DFT results

Calculations on AlCaSr₂O₄F [#69] with r2SCAN meta-GGA yield a conduction-band effective mass of 0.44 m_0.
With r2SCAN meta-GGA, we obtain for LiNpMo2O8 [C2] an absolute local spin moment on Np including SOC of 3.19 μ_B.
With r2SCAN meta-GGA, we obtain for La₈Ge₅Sb [#82] a maximum ρλ over the transport axes of 70.5 ×10⁻¹⁶ Ω m².
With r2SCAN meta-GGA, we obtain for AlIr₂La₂ [#71] a 5d-projected electron count per La site in the occupied bands of 2.1, a band center ε_5d − EF of occupied La states of -2.63 eV, a 4f-projected electron count per La site in the occupied bands of 0.2, a band center ε_4f − EF of occupied La states of -2.06 eV, a 5d-projected electron count per Ir site in the occupied bands of 8.1 and a band center ε_5d − EF of occupied Ir states of -2.63 eV.
With r2SCAN meta-GGA, we obtain for Mn₉W₂Zr [#166] an average Bader volume per Zr atom of 14.6 Å³, an average Bader volume per W atom of 18.3 Å³ and an average Bader volume per Mn atom of 12.9 Å³.
With r2SCAN meta-GGA, we obtain for Ru₆MnV₅ [#65] a magnetisation μ0M of 0.49 T and a spin polarization at the Fermi level of 64 %.
With r2SCAN meta-GGA, we obtain for Mn₄WNb₃ [#47] a mean atoms-in-molecules (AIM) charge on Nb of 0.79 e, a mean atoms-in-molecules (AIM) charge on W of -0.09 e and a mean atoms-in-molecules (AIM) charge on Mn of -0.57 e.
Calculations on GaPdCa [#62] with r2SCAN meta-GGA yield an unscreened free-carrier plasma energy ħω_p of 4.29 eV, a lowest bare plasma energy over all polarisations of 3.26 eV, a lowest plasmon energy of 6.45 eV, a quasi-static Q_LSPR (−ε1/ε2) at 633 nm of 0.78, an opaque-surface solar absorptance α_sol of 35 % and a luminous transmittance of a 10 nm thick film of 38 %.
Calculations on neptunium-237 Mössbauer spectra of NpHICl [#160] with r2SCAN+rVV10 yield an isomer shift (IS) at the Np site relative to NpAl₂ of 29 mm/s.
With r2SCAN meta-GGA, we obtain for GaZn₂Cr [#123] a wavelength of the dip in R(λ) of 670 nm and a reflectance at the dip of 52 %.
Calculations on InCoMg [#47] with r2SCAN meta-GGA yield a plasma energy of 1.06 eV, a Fermi-surface rms average of vF of 2.68 ×10⁵ m/s, a λ × ρ0 of 137 ×10⁻¹⁶ Ω m², an ωp,min of 0.99 eV, a highest plasma frequency ωp in any direction of 1.17 eV and a resistivity × MFP along the best axis of 130 ×10⁻¹⁶ Ω m².
Calculations on VTa₂Se₂S₄ [#8] with r2SCAN+rVV10 yield a valence-band density-of-states effective mass of 6.9 m_0, a 300 K effective density of valence-band states NV of 4.5e+20 per cm³ and an energy separation to the next valence band of the same spin of 0.01 eV.